DFT results

| formula | symmetry | theory | E_f [eV atom⁻¹] | lab value |
|---|---|---|---|---|
| Ca3Al2P4 | C2/c | DFT (r2SCAN) | -1.19 | - |
| Fe8O9 | P1 | r2SCAN+U | -1.47 | - |
| Ta2TeS2 | P2_1/m | DFT (r2SCAN) | -0.91 | - |
| orthorhombic LaGaO3 | Pnma | DFT (r2SCAN) | -2.97 | - |
| FeSi2 | Cmce | DFT (r2SCAN) | -0.28 | formation enthalpy = -19.4 kcal/mol (β-lebeauite, 298 K) |
| rock-salt MgO | - | r2SCANh | -2.99 | formation enthalpy = -601.7 kJ/mol (298 K, coarse-crystalline) |
| Y3InN | Pm-3m | DFT (r2SCAN) | -1.18 | - |
| CdNi2TeO6 | R3 | r2SCAN+U | -1.30 | - |
| NaCaBN2 | I-4m2 | DFT (r2SCAN) | -1.02 | - |
| Hf4Co2In4Sn | P2/m | DFT (r2SCAN) | -0.34 | - |
| Ca5Y3S8 | R-3m | r2SCAN+rVV10 | -2.40 | - |
| NaPd3H2 | P4/mmm | DFT (r2SCAN) | -0.16 | - |
| Na2Se | P6_3/mmc | DFT (r2SCAN) | -1.18 | Na2Se (Fm-3m): formation enthalpy = -343.2 kJ/mol |
| AgCoF6 | P-1 | r2SCAN+U | -1.64 | - |
| BaSr2MgSi2O8 | P-3m1 | DFT (r2SCAN) | -3.27 | - |
| RbScS2 | R-3m | DFT (r2SCAN) | -1.99 | - |
| Pr2Co3RuGe4 | P-4m2 | DFT (r2SCAN) | -0.57 | - |
| Cs2Ca2TeO6 | C2/m | DFT (r2SCAN) | -2.15 | - |
| BiScO3 | R3c | DFT (r2SCAN) | -2.54 | - |
| Ni2SiO4 spinel | - | hybrid DFT (HSE06) | -2.10 | formation enthalpy = -328 kcal/mol (spinel, 298 K) |
| La3ThH8 | Pm-3m | DFT (r2SCAN) | -0.71 | - |
| Ba2CaWO6 | I4/m | DFT (r2SCAN) | -3.07 | - |
| NaBa2Al2H11 | I4/mmm | DFT (r2SCAN) | -0.40 | - |
| SiP2O7 | P2_1/c | r2SCAN+rVV10 | -2.51 | - |